{"formula": "the aqueous cleavage of the Ga-N bond of Ga(NH2)2(NH3)-NHGa(NH2)2(NH3) (a cluster model of GaN) by HF", "case": "3 further explicit waters, etchant at 1 mol/L, a path on which the metal first binds the new group", "xc": "ωB97M-V/SMD//B3LYP-D4", "remark": "this method missed its lab check; includes the metal's uptake of water; the metal may hold too few waters; forms with a further bridge, which can be much lower, were left out", "Gibbs energy of the reactant complex relative to the separated reactants (25 °C) [kJ/mol]": -172.1, "Gibbs energy of the first transition state relative to the separated reactants (Ga-F forms, 25 °C) [kJ/mol]": -129.1, "Gibbs energy of the intermediate relative to the separated reactants (with the bond whole and a new group other than water on the metal, 25 °C) [kJ/mol]": -150.4, "Gibbs energy of the second transition state relative to the separated reactants (Ga-N breaks, 25 °C) [kJ/mol]": -113.0, "Gibbs energy of the product complex relative to the separated reactants (25 °C) [kJ/mol]": -162.1}
{"formula": "the aqueous cleavage of the Si-H bond of SiH(SiH3)(OH)-H (a cluster model of silicon) by OH⁻", "case": "3 further explicit waters, etchant at 1 mol/L, associative path", "xc": "r2SCAN-D4/SMD//B3LYP-D4", "remark": "this method missed its lab check", "Gibbs energy of the reactant complex relative to the separated reactants (25 °C) [kJ/mol]": -19.4, "Gibbs energy of the first transition state relative to the separated reactants (Si-O forms, 25 °C) [kJ/mol]": 34.2, "Gibbs energy of the first intermediate relative to the separated reactants (adduct, 25 °C) [kJ/mol]": 15.4, "Gibbs energy of the second transition state relative to the separated reactants (Si-H breaks, 25 °C) [kJ/mol]": 28.8, "Gibbs energy of the second intermediate relative to the separated reactants (with the bond broken and a new group on the center, 25 °C) [kJ/mol]": 2.2, "Gibbs energy of the product complex relative to the separated reactants (25 °C) [kJ/mol]": -91.1}